Rb3K4O4 (Amm2) / r²SCAN / magnetic moment: 0.09 μB per atom
C$_{11}$H$_9$NO$_2$ (P$\bar{1}$, no. 2) / r2SCAN+rVV10 / electron effective mass at 29° from [1$\bar{1}$1]: 2.8 m0 / m$_e$* at 17° from the (010) plane normal: 5.1 m0 / electron effective mass at 11° from [10$\bar{1}$]: 9.2 m0
Hf3Ti2Ge3 (P63/mcm) / r²SCAN / Im ε$_{inter}$ at ħω = 3 eV: 13 / Im ε$_{inter}$ at ħω = 5 eV: 10
As$_2$Na$_3$SbSr$_3$ (P$\bar{6}$2m, no. 189) / r2SCAN+rVV10 shifted to the HSE06 gap / computed onset–gap separation (E$_{onset}$ − E$_{gap}$): 0.38 eV / photon energy at which the direct absorption coefficient reaches 10 μm⁻¹: 2.45 eV / α$_{direct}$ at λ = 589 nm: 3.8 per μm / limiting efficiency of a 0.5-micrometre-thick solar cell based on the direct absorption spectrum: 23.3 %
Bi$_2$Rb$_2$S$_6$U (C2/m, no. 12) / HSE / computed band gap: 2.69 eV
Bi$_2$HfSb$_2$Zr$_3$ (P3m1, no. 156) / r2SCAN+rVV10 / formation energy per atom: -0.58 eV atom⁻¹
IrTa$_8$ (I4/mmm, no. 139) / r²SCAN / intensity reflection coefficient at 450 nm: 53 % / intensity reflection coefficient at 550 nm: 58 % / intensity reflection coefficient at 633 nm: 62 % / intensity reflection coefficient at 650 nm: 62 %
V3P (P42/n) / r²SCAN / compression modulus: 214 GPa
Y4GaSnO (Cmcm) / r²SCAN / Drude plasma frequency: 1.96 eV / rms electron group velocity at E$_F$: 2.29 ×10⁵ m/s / ρλ: 32.5 ×10⁻¹⁶ Ω m² / lowest plasma frequency ω$_p$: 1.71 eV / maximum plasma frequency: 2.16 eV / ρ$_{0λ}$ along the best axis: 27.1 ×10⁻¹⁶ Ω m²
magnesium indium selenide (I$\bar{4}$2m, no. 121) / HSE / computed min. direct gap: 1.99 eV / bandgap calculated with spin–orbit coupling (SOC): 1.85 eV / computed direct band gap with SOC: 1.85 eV
Rh$_2$Sc$_3$Si$_3$ (Cmcm, no. 63) / r²SCAN / ⟨V$_{Bader}$⟩(Sc): 11.2 Å^3 / ⟨V$_{Bader}$⟩(Rh): 21.5 Å^3 / ⟨V$_{Bader}$⟩(Si): 18.9 Å^3
AlSb$_3$Zr$_5$ (P6$_3$/mcm, no. 193) / r²SCAN / intensity reflection coefficient at 450 nm: 45 % / intensity reflection coefficient at 550 nm: 51 % / intensity reflection coefficient at 633 nm: 55 % / intensity reflection coefficient at 650 nm: 56 %
GaSr$_3$Zn$_2$ (P4/mmm, no. 123) / r²SCAN / formation energy per atom: -0.24 eV atom⁻¹
F$_9$Ga$_2$Rb$_3$ (P6$_3$/mmc, no. 194) / r²SCAN / ⟨V$_{Bader}$⟩(Rb): 25.9 Å^3 / ⟨V$_{Bader}$⟩(Ga): 6.6 Å^3 / ⟨V$_{Bader}$⟩(F): 16.0 Å^3
TiNiP2 (P4/nmm) / r²SCAN / D(E$_F$): 0.25 per eV per atom
CuHf$_4$Ir$_3$ (Pmm2, no. 25) / r²SCAN / absorption cross section per unit volume of a small sphere in water from 400 to 700 nm: 14 μm²/μm³ / absorption cross section per unit volume of a small sphere in water from 700 to 1350 nm: 5.6 μm²/μm³